{"formula": "AlTi", "sg": "P4/mmm", "xc": "RPBE on rescaled r2SCAN geometries", "remark": "run without spin, though r2SCAN would give the crystal moments", "formation energy per atom [eV/atom]": -0.40, "experiment": "AlTi (L10 (γ), P4/mmm): formation enthalpy = -75.3 kJ/mol (298 K)"}
{"formula": "amorphous ternary oxide containing indium and gallium in a mole ratio of 1 to 5", "case": "O atom (bonded to 1 In and 3 Ga at 1.91 to 2.33 Å), undefected host, quenched structure no. 1", "xc": "r2SCAN with semicore states", "remark": "such values missed their lab check; a learned potential made the glass", "¹⁷O quadrupolar coupling constant C_Q [MHz]": -2.00}
{"formula": "otherwise clean GaN(11-20)", "case": "reaction H2(g) + CH3* → H* + CH4(g) (exchange with a surface group; the molecule's H atom bonds to the surface group's C atom, and the rest of the molecule stays on the surface) at a surface Ga atom, a neighbouring N bears H, 1.14 nm² cell", "xc": "ωB97M-V//r2SCAN+rVV10", "remark": "not checked against measurements; a state may be no true minimum", "barrier height referenced to the adsorbed state [eV]": 1.49, "Ea,overall incl. desorption (largest energy increase from any state to a later one) [eV]": 1.49}
{"formula": "PtLa", "sg": "Cmcm", "xc": "r2SCAN + spin-orbit coupling", "remark": "not checked against measurements", "λep": 0.460, "transport e-ph coupling strength in the a direction, λtr,a": 0.455, "λtr along the b axis": 0.442, "transport electron-phonon coupling strength λtr for current along c": 0.431, "ωln (log-averaged phonon frequency) [meV]": 8.49}
{"formula": "aqueous [CuF3]²⁻", "case": "distorted T-shaped, singlet", "xc": "ωB97M-V/SMD//B3LYP-D4 with no outer waters", "intrinsic atomic orbital partial charge on copper [e]": 0.73, "⟨q_IAO⟩ of the F ligands [e]": -0.91}
{"formula": "a-HfO2 (6.7 OH/nm²)", "case": "reaction Mo(CO)6 → Mo(CO)5* + CO, at a gas pressure of 10 Pa, in a 1.19 nm² simulation cell", "xc": "transition-state theory on HSE06-D3(BJ)//r2SCAN+rVV10", "remark": "r2SCAN+rVV10 missed its lab check on sticking probabilities; one patch of a glass that a learned potential made", "activation energy for reaction out of the adsorbed state from the Arrhenius equation at 250 °C [eV]": 1.20, "log10 of the rate constant from the adsorbed state in s⁻¹ at 250 °C": 1.3, "log10(k_rev/s⁻¹) at 250 °C": 6.9, "log10 of the reactive uptake coefficient at 250 °C": -7.3}
{"formula": "F/Al(110) with 8.9 F atoms nm⁻² adsorbed on the originally clean surface", "case": "reaction 1/2 F2(g) → F(surface), cell area 0.90 nm²", "xc": "rev-vdW-DF2//r2SCAN+rVV10", "remark": "r2SCAN+rVV10 missed its lab check; a rebuilt layer, which a real surface needn't reach", "average reaction energy from zero to this coverage [eV]": -4.55, "coverage-averaged reaction energy, 6.7 nm⁻² → this coverage [eV]": -4.52}
{"formula": "fluorinated α-Al2O3(0001), with 15.3 F per nm²", "case": "ligand transfer F* + SiCl2(CH3)2 → Cl* + SiFCl(CH3)2, which hands Cl to a top Al atom (originally bonded to 3 O and 3 F), 1.37 nm² cell", "xc": "RPBE//r2SCAN+rVV10", "remark": "r2SCAN+rVV10 missed its lab check on barriers; a surface atom is also pulled from its site", "E(TS) − E(adsorbed state) [eV]": 3.60, "transition state energy with respect to the separated reactants [eV]": 3.78, "reverse reaction barrier with the products still adsorbed [eV]": 1.68}
{"formula": "a-InGaZnO (In:Ga:Zn = 1:3:6)", "case": "Ga atom (neighbours O at 1.81, 1.82 and 1.93 Å; nearest metal Ga at 2.65 Å; 1.89 Å from the defect) with the most spin in its sphere at an O vacancy holding one H (charge 0; as H on metal; the missing O was bonded to 1 In, 2 Ga and 1 Zn; nearest metals Ga at 1.7 Å, Ga at 1.9 Å, Zn at 1.9 Å, In at 2.6 Å and Ga at 3.2 Å)", "xc": "LAK on r2SCAN geometries", "remark": "a learned potential made the glass; this form is never the stable one in HSE06", "s-projected atomic spin population (PAW sphere) [electrons]": 0.057, "p component of the local spin magnetization in the PAW sphere [electrons]": 0.089, "atomic d spin population ρd within the PAW radius [electrons]": 0.014}
{"formula": "gas-phase dissociative electron attachment e⁻ + Rh(dmae)2 → Rh(dmae) + dmae⁻", "case": "dmae: 2-dimethylaminoethoxo", "xc": "ωB97M-V//ωB97X-D3(BJ)", "remark": "not checked against measurements; a ground state's spin is unsure; spin-contaminated", "thermochemical threshold at 0 K [eV]": 3.06}
{"formula": "reaction RhF6(g) + 7 AlI3(g) → RhAl(s) + 6 AlFI2(g) + 9/2 I2(g)", "xc": "ωB97M(2) with measured sublimation enthalpies and rev-vdW-DF2's formation energy of the solid", "remark": "the same calculation in ωB97M-V missed its lab check", "heat of reaction at 298 K (ΔH) [eV]": -9.95}
{"formula": "subsurface interstitial H under the Ru(0001) surface", "case": "the most weakly bound atom of an adsorbed layer of 10.5 H atoms/nm² (6 per cell), with the others left on the surface, most stable site 2.15 to 4.3 Å deep", "xc": "rev-vdW-DF2", "maximum displacement of a substrate atom due to all H atoms in the supercell [Å]": 0.07, "energy needed to deform the host lattice to accommodate all H atoms in the cell [eV]": 0.20}